lithium borohydride phase III, neutral Li vacancy defect (v<sub>Li</sub>), 48 atoms per supercell by r2SCAN meta-GGA (remark: doubtful) => calculated widest gap near the Fermi level 5.623 eV
orthorhombic Rb<sub>2</sub>Pd<sub>3</sub>S<sub>4</sub> (rubidium palladium sulfide) [Fddd], (010)-oriented surface, thickness t = 5.4 Å by HSE03 => electron affinity 3.3 eV
tetragonal Ta<sub>12</sub>VMo<sub>11</sub>C<sub>4</sub>N<sub>12</sub> [I4mm] by rMS-RPBEl => density of states within about 0.4 eV of the Fermi level 0.428 states/eV per atom
SrRh2Zn2 [I4/mmm], (100) surface, 6.4 Å film by r2SCAN+D3(BJ)-ATM => density of states within about 0.2 eV of the Fermi level 0.813 states/eV per atom
cubic Ti-Ru-Rh compound Ti<sub>2</sub>RuRh [Fm-3m], neutral Ru vacancy defect (v<sub>Ru</sub>), 32-atom simulation cell, with respect to the elemental phases by r2SCAN+rVV10 => formation energy 2.0 eV
monoclinic Pb<sub>6</sub>S<sub>2</sub>SeTe<sub>3</sub> [C2/m], (010)-oriented surface, thickness t = 6.6 Å by r2SCAN meta-GGA => mean distance to the nearest neighbour 2.921 Å, distance between the film's outermost nuclei 4.746 Å, shortest distance between two atoms 2.748 Å
tetragonal Co-Ir-In compound CoIrIn<sub>4</sub> [I422] by mBEEF => volume 20 Å³/atom
cubic antiperovskite Ca<sub>3</sub>GeO [Pm-3m], Sc replacing Ca (Sc<sub>Ca</sub>), 1 out of 24 by HSE06 hybrid DFT (remark: doubtful) => net spin moment of the cell 1 μB, largest spin moment on one atom 0.302 μB
rhombohedral Li<sub>7</sub>TaO<sub>6</sub> (lithium tantalum oxide) [R3], As replacing Li (As<sub>Li</sub>) (site 1 of 3), 1 out of 14 by HSE06 hybrid DFT (remark: doubtful: it includes the strain energy of another functional's geometry) => substitution energy 6.0 eV
trigonal Ga<sub>5</sub>Al<sub>3</sub>N<sub>7</sub>P [P3m1], Fe replacing Ga (Fe<sub>Ga</sub>) (site 2 of 5), doped with 20% iron by DFT-LDA (remark: doubtful) => net spin moment of the cell 0.001 μB, largest spin moment on one atom 0.001 μB
rhombohedral V-W compound V<sub>11</sub>W<sub>2</sub> [R-3m], neutral vanadium vacancy defect (Va<sub>V</sub>) (6-fold site), W-rich case, periodic cell with 52 atoms by DFT (PBEsol) => formation energy 2.4 eV
hexagonal Mo-Ni compound MoNi<sub>3</sub> [P6<sub>3</sub>/mmc], W replacing Mo (W<sub>Mo</sub>), 1 out of 6 by MACE-MPA-0 (machine-learned potential) => substitution energy 0.0 eV
Pt3Ni2Au [P4/mmm], (110) surface, 5.8 Å film by DFT (PBEsol) => surface energy 2.2 J/m2
hexagonal Fe-Pt compound FePt<sub>2</sub> [P-62m], (10-10)-oriented surface, thickness t = 12.7 Å by r2SCAN meta-GGA => surface energy 1.9 J/m2
Heusler ScPd<sub>2</sub>In [Fm-3m], Pt replacing Pd (Pt<sub>Pd</sub>), 1 out of 16 by optPBE-vdW => density of states within about 0.4 eV of the Fermi level 0.550 states/eV per atom
tetragonal Mg-Ru compound Mg<sub>3</sub>Ru [I4/mmm], (100)-oriented surface, thickness t = 8.2 Å by r2SCAN meta-GGA => work function 3.6 eV
monoclinic In-Ga-Sn compound In<sub>5</sub>Ga<sub>2</sub>Sn<sub>4</sub> [C2/m], neutral In vacancy defect (v<sub>In</sub>) (9-fold site), 33 atoms per supercell by DFT (PBEsol) => density of states within about 0.4 eV of the Fermi level 0.464 states/eV per atom
rhombohedral Sc-Co-Au compound Sc<sub>4</sub>Co<sub>2</sub>Au [R-3m] by r2SCAN meta-GGA => density of states within about 0.2 eV of the Fermi level 0.479 states/eV per atom
monoclinic ZrTi<sub>2</sub>Sn<sub>2</sub>Se<sub>10</sub> (zirconium titanium tin selenide) [C2/m] by r2SCAN+D3(BJ) => formation energy -1.0 eV/atom
Na2CrO4 [I-42m], neutral Cr vacancy, 28-atom cell by HSE06 hybrid DFT => calculated widest gap near the Fermi level 3.457 eV, calculated gap between filled and empty levels 3.457 eV, net spin moment of the cell 6 μB, largest spin moment on one atom 1.439 μB
SrAgO2 [C2/m], Au substituting for Ag (10-fold site), 1 in 6 by optB88-vdW => calculated widest gap near the Fermi level 0.734 eV, calculated gap between filled and empty levels 0.734 eV
La4Pd2Sn5 [C2/m] by HSE06 hybrid DFT => density of states within about 0.4 eV of the Fermi level 0.384 states/eV per atom
monoclinic MgCd<sub>5</sub>S<sub>2</sub>Se<sub>4</sub> [Cm] by r2SCAN meta-GGA => mean electron effective mass 0.14 m_e
MgHfZr6 [P4/mmm], neutral Mg-on-Zr antisite (next to 4 Hf and 8 Zr), 32-atom cell by r2SCAN meta-GGA => density of states within about 0.4 eV of the Fermi level 1.141 states/eV per atom